Computed values

[DFT (r2SCAN)] MoSi2 (I4/mmm), interstitial P, under 1 bar of P2, if no compound forms (remark: not checked against measurements): log₁₀ solubility of P (P/host atomic ratio) at 100 °C = -69.4, log₁₀ solubility of P (P/host atomic ratio) at 400 °C = -40.4, log₁₀ solubility of P (P/host atomic ratio) at 800 °C = -27.0
[r²SCAN+rVV10 on rescaled r²SCAN geometries] Ti (titanium) (P6_3/mmc, hexagonal), vacancy-trapped phosphorus, exposed to PH3 and H2 at 1 bar each, equilibrium vacancy population, compound formation suppressed (remark: not checked against measurements; beyond the dilute limit, so only a formal value): log₁₀ solubility of P (P/host atomic ratio) at 100 °C = 29.5, log₁₀ solubility of P (P/host atomic ratio) at 400 °C = 16.9, log₁₀ solubility of P (P/host atomic ratio) at 800 °C = 11.2